According to PBE, Sr2ZrTiO6 (space group P4/mmm) has a computed lowest direct bandgap of 2.125 eV.